Calculated properties

Within r2SCAN+rVV10, the reaction O-Al(NMe2)2* + NH3 → O-Al(NH2)(NMe2)* + HNMe2 (co-reactant's ligand exchange; following O-H* + Al(NMe2)3 → O-Al(NMe2)2* + HNMe2; the grafted Al is bonded to one O and one OH of the surface) on SiO2(101) (α-cristobalite, 4.9 single silanols/nm²) (slab area 1.63 nm² per cell) is found to have a post-step minus pre-step surface dipole moment per cell (outward positive, any released gas excluded) of 0.11 e Å.